DFT results

## Pb2MgSe2Te (space group P-3m1), +1.6% uniaxial strain along [0001]
DFT (PBE) results
CBM effective mass: 0.22 m0

## Be3ZnO3S (space group Pm)
DFT (PBE) results
CBM effective mass: 0.43 m0

## rock-salt RbH (space group Fm-3m), +1.5% biaxial strain in the (001) plane, other dimensions held
DFT (r2SCAN) results
remark: doubtful: the differences between the cells may be largely numerical noise or rounding
CBM effective mass: 0.48 m0

## Ca2SiO4 (space group P21/c), -1.5% uniaxial strain parallel to [100]
DFT (PBEsol) results
CBM effective mass: 0.47 m0

## PbSi9 (space group I-4), shear strain of +3.6% between the [110] and [001] directions
GLLB-SC results
CBM effective mass: 0.33 m0

## SrAl2SnO6 (space group R32)
SCAN results
CBM effective mass: 0.31 m0

## CdZn2SeTe2 (space group Cm)
DFT (r2SCAN) results
CBM effective mass: 0.11 m0

## Al2PAs (space group P3m1)
WC results
remark: doubtful
CBM effective mass: 0.32 m0